Simulation summary

compound	space group	system	theory	remark	result
Ba2MgSn6(11-20) surface	P-3m1	13.9-Å-thick slab	PBEsol	-	average DOS within approximately ±0.2 eV of the Fermi level 0.455 states/eV per atom
L12-ordered CoPt3	-	substitutional Na impurity at the Pt site (Na_Pt), 1-in-24 replacement	r²SCAN	-	average DOS within approximately ±0.4 eV of the Fermi level 0.765 states/eV per atom; spin polarization near the Fermi level -20.65 %; total magnetic moment per cell 23.14 μ_B; largest atomic spin magnetic moment 2.280 μ_B
Cd2HgSSe2	P3m1	-	Stillinger-Weber (force field)	-	stiffness matrix element C44 26.59 GPa; Voigt-Reuss-Hill Poisson ratio ν_VRH 0.278; longitudinal sound velocity vl (polycrystalline) 3.870 km/s; transverse sound velocity vt of the polycrystalline aggregate 2.147 km/s; Debye temperature ΘD from the average sound velocity 237.8 K
V6RhCo	Pm-3	substitutional Ir impurity at the Co site (Ir_Co), 1-in-4 replacement	PBEsol	-	energy of substitution -1.13 eV
MnVP2O8F2	P-1	-	HSE06	-	theoretical widest band gap in the vicinity of the Fermi level 2.235 eV; theoretical occupied-unoccupied gap 2.235 eV; largest atomic spin magnetic moment 3.496 μ_B
CaMnFeSi2	I-4m2	substitutional Ge impurity at the Si site (Ge_Si), doped with 25% germanium	LDA	-	average DOS within approximately ±0.4 eV of the Fermi level 0.671 states/eV per atom; spin polarization near the Fermi level -27.66 %; total magnetic moment per cell 6.451 μ_B; largest atomic spin magnetic moment 1.998 μ_B
Hg2Zn5Se2Te5	P1	neutral missing Se atom (v_Se) (next to 1 Hg and 3 Zn), 28-atom supercell	r²SCAN	-	max. displacement of host atoms 2.535 Å
Mg5Sc4	I4/mmm	In substituting for Mg (next to 8 Mg and 4 Sc), 10% In	MN12-SX	-	average DOS within approximately ±0.4 eV of the Fermi level 0.752 states/eV per atom
GeAs2Te4	R-3m	free-standing 2D crystal, 2-layer	LDA	-	E_vac − E_CBM 4.45 eV
Bi2Te3-type In2Te3	-	free-standing 2D crystal, 3-layer	optB88-vdW	-	cleavage energy 0.43 J/m2
YInZnS3	Cmcm	substitutional Cd impurity at the Zn site (Cd_Zn), 1-in-6 replacement	PBEsol	-	energy of substitution 0.57 eV
Pb2SeTe(100) surface	Pmn21	11.1-Å-thick slab	HSEsol	doubtful: it includes the strain energy of another functional's geometry	surface energy per unit area 0.37 J/m2